First-principles data

| Compound | System | Theory | ²⁷Al nuclear quadrupole coupling constant (NQCC) [MHz] | Voronoi atomic spin population ρ [electrons] |
|---|---|---|---|---|
| w-AlN | Be_Al–Sc_Al complex, charge +1, spin 1, about C1 symmetry, nucleus: Al with 4 N at 1.86 to 1.89 Å, 1.89 Å from the atom with the most spin | r2SCAN on HSE06 geometries | 3.16 | -0.003 |